Calculated properties

Calculations on Bi3AsSeTe5 in Cm with mBJ yield an average electron effective mass of 0.17 m0.

Calculations on Sn3SiGe4 in Amm2 (+0.8% uniaxial strain along [001]) with GGA-PBE yield a N(E) within ~0.2 eV of EF of 0.094 states/eV per atom, an energy relative to the unstrained structure of 0.328 meV per atom and a longitudinal stress in uniaxial tension (+) or compression (−) of 0.482 GPa.